crystal	symmetry	case	theory	remark	result	measured
NbW3S7Te	P3m1	-	vdW-DF2	-	density of electronic states g(E) within roughly 0.4 eV on either side of the Fermi level 0.220 states/eV per atom	-
GeNb3O6	P6322	(0001) in-plane biaxial strain of +0.8%	MS2	-	density of electronic states g(E) within roughly 0.4 eV on either side of the Fermi level 0.427 states/eV per atom	-
HfMn2Ni9	P4/mmm	-	r2SCAN+rVV10	-	density of electronic states g(E) within roughly 0.4 eV on either side of the Fermi level 0.592 states/eV per atom; spin polarization P close to the Fermi level -25.70 %; largest atomic spin magnetic moment 3.699 μB	-
Nb2NiTa8	C2/m	-	r²SCAN	-	density of electronic states g(E) within roughly 0.4 eV on either side of the Fermi level 1.031 states/eV per atom	-
MnAl12	Im-3	-0.75% biaxial strain in the (001) plane	LDA	-	density of electronic states g(E) within roughly 0.4 eV on either side of the Fermi level 0.293 states/eV per atom	-
Re2S7TeTi2	Pm	-	vdW-DF3-opt1	-	density of electronic states g(E) within roughly 0.4 eV on either side of the Fermi level 0.317 states/eV per atom	-
S2Sc6Zn	P-62m	P-62m-ordered, unlike-pair fraction 0%	PBEsol	-	density of electronic states g(E) within roughly 0.4 eV on either side of the Fermi level 1.187 states/eV per atom	-
N6ScTi5	C2/m	at 4 GPa	mTASK	-	density of electronic states g(E) within roughly 0.4 eV on either side of the Fermi level 0.334 states/eV per atom	-
Zn7Zr6	R-3m	-	LDA	-	density of electronic states g(E) within roughly 0.4 eV on either side of the Fermi level 0.922 states/eV per atom	-
MnPt2Zr	Pmmm	-	LDA	not the ground state	density of electronic states g(E) within roughly 0.4 eV on either side of the Fermi level 0.923 states/eV per atom; largest atomic spin magnetic moment 2.430 μB	-
LaRu12	I4/mmm	-	SOGGA	-	density of electronic states g(E) within roughly 0.4 eV on either side of the Fermi level 1.363 states/eV per atom	-
FeIr4	C2/m	-3% biaxial strain in the (001) plane, other dimensions held	HSE06	-	density of electronic states g(E) within roughly 0.4 eV on either side of the Fermi level 0.481 states/eV per atom; largest atomic spin magnetic moment 3.423 μB	-
Co3Ni3Ru2Ta2Ti2	P1	-	r²SCAN	-	density of electronic states g(E) within roughly 0.4 eV on either side of the Fermi level 1.077 states/eV per atom	-
Se4V3	P-1	uniaxially strained by +1.5% along [001]	LDA	-	density of electronic states g(E) within roughly 0.4 eV on either side of the Fermi level 0.684 states/eV per atom; largest atomic spin magnetic moment 1.905 μB	-
Co3Ni2RuSi4	P2/m	-	r²SCAN	-	density of electronic states g(E) within roughly 0.4 eV on either side of the Fermi level 0.594 states/eV per atom	-
HfSn3S7Te	P3m1	-	optB88-vdW	-	density of electronic states g(E) within roughly 0.4 eV on either side of the Fermi level 0.176 states/eV per atom	-
Ba4Zn6TlGaSn8	I-42m	-	rev-vdW-DF2	-	density of electronic states g(E) within roughly 0.4 eV on either side of the Fermi level 0.289 states/eV per atom	-
Al3BCo6Y2	P-6m2	-	r²SCAN	-	density of electronic states g(E) within roughly 0.4 eV on either side of the Fermi level 0.679 states/eV per atom; spin polarization P close to the Fermi level -39.89 %; largest atomic spin magnetic moment 0.856 μB	-
CrMnTi2Zr2	Cmcm	-	LDA	-	density of electronic states g(E) within roughly 0.4 eV on either side of the Fermi level 1.115 states/eV per atom	-
AlAuSc	P-62c	(10-10) in-plane biaxial strain of +0.8%	AM05	-	density of electronic states g(E) within roughly 0.4 eV on either side of the Fermi level 0.473 states/eV per atom	-
C2F6S2Se6Zn	R-3	at 6 GPa	r2SCAN+D3(BJ)	-	density of electronic states g(E) within roughly 0.4 eV on either side of the Fermi level 0.089 states/eV per atom	-
IrRh8RuV2	C2/m	strained +3.6% in shear between [100] and [010]	PBEsol	-	density of electronic states g(E) within roughly 0.4 eV on either side of the Fermi level 0.927 states/eV per atom; strain energy Es 12.33 meV per atom; shearing stress (τ) 8.264 GPa	-
TiNiSi-type CoMnSi	-	-	r²SCAN	-	density of electronic states g(E) within roughly 0.4 eV on either side of the Fermi level 0.326 states/eV per atom; spin polarization P close to the Fermi level -24.05 %; largest atomic spin magnetic moment 3.394 μB	ordered moment 3 μB (TiNiSi type, for Mn, approximate)
AlMnNb	P63/mmc	nonmagnetic calculation	HSE06	-	density of electronic states g(E) within roughly 0.4 eV on either side of the Fermi level 0.722 states/eV per atom; energy difference ΔE with respect to the ferromagnetically initialised state 2408 meV per Mn atom	-